Computed values

Crystal; Symmetry; Method; Vibrational Helmholtz energy A_vib at 50 K [meV/atom]; Vibrational Helmholtz energy A_vib at 100 K [meV/atom]; Vibrational Helmholtz energy A_vib at 200 K [meV/atom]; Vibrational Helmholtz energy A_vib at 298 K [meV/atom]; Vibrational Helmholtz energy A_vib at 600 K [meV/atom]; Vibrational Helmholtz energy A_vib at 1000 K [meV/atom]
monoclinic intermetallic MoAl3; #12; r2SCAN; 50; 49; 40; 22; -73; -257
MnCu4Sn; F-43m; r2SCAN; 27; 23; 1; -31; -174; -423
orthorhombic LiAsF6·H2O; #74; r2SCAN; 111; 108; 99; 82; -2; -164
hydrohalite (NaCl·2H2O); -; r2SCAN+rVV10; 177; 175; 166; 149; 71; -77